At the DD-PBE0 on HSE06 geometries level, a tantalum substitutional on hafnium adjacent to a magnesium substitutional on hafnium in m-HfO2 (charge 0, spin 1/2, about C1 symmetry, nucleus: Hf with 7 O at 2.04 to 2.23 Å, 2.23 Å from the atom with the most spin) (remark: this charge is never the stable one) shows a net unpaired spin inside the atomic Voronoi polyhedron of -0.011 electrons. According to r²SCAN on HSE06 geometries, a molybdenum substitutional on silicon in 4H-SiC (4H polytype, charge +1, spin 1/2, on the quasi-cubic site of Si, about Cs symmetry, nucleus: C with 4 Si at 1.87 to 1.89 Å, 4.37 Å from the atom with the most spin, mean of 2 alike) has a net unpaired spin inside the atomic Voronoi polyhedron of 0.002 electrons. According to DD-PBE0 on HSE06 geometries, a rhodium substitutional on hafnium in hafnium zirconium oxide (HfZrO4) (space group Pc) (polar orthorhombic phase, Hf and Zr in alternate (001) planes, charge 0, spin 1/2, about C1 symmetry, nucleus: Zr with 7 O at 2.06 to 2.29 Å, 3.62 Å from the atom with the most spin) has a net unpaired spin inside the atomic Voronoi polyhedron of 0.007 electrons. At the PBEsol on HSE06 geometries level, Cl on O's site next to Ta on Zr's site in monoclinic ZrO2 (space group P21/c) (charge +1, spin 1/2, on the O site with 3 Zr at a mean 2.09 Å, about C1 symmetry, nucleus: Zr with 7 O at 2.04 to 2.25 Å, 3.34 Å from the atom with the most spin) shows a net unpaired spin inside the atomic Voronoi polyhedron of 0.026 electrons. According to DFT-HSE06, Pt on Si's site next to S on Si's site in diamond cubic Si (space group Fd-3m) (charge -1, spin 1/2, about Cs symmetry, nucleus: Si with 4 Si at 2.36 to 2.37 Å, 5.96 Å from the atom with the most spin, mean of 2 alike) (remark: this charge is never the stable one) has a net unpaired spin inside the atomic Voronoi polyhedron of 0.032 electrons, a s contribution to the site's PAW-sphere spin magnetisation of 0.004 electrons, a site-projected net spin of p character (PAW sphere) of 0.011 electrons and a d-orbital spin population in the atom's PAW sphere of 0.001 electrons.